First-principles data

Crystal & Space group & Case & Method & Remark & Distance from the Pt atom to its nearest neighbour, N (charge +4) [Å] & Distance from the Pt atom to its nearest neighbour, N (charge +1) [Å] & Distance from the Pt atom to its nearest neighbour, N (charge 0) [Å] & Distance from the Pt atom to its nearest neighbour, N (charge -2) [Å] \\
\hline
Al$_{7}$N$_{8}$Sc & Cm & interstitial Pt ($\mathrm{Pt_{i}}$), ordered phase of the alloy & DD-RSH-CAM & this charge state isn't settled & 2.01 & 1.88 & 1.99 & 2.13 \\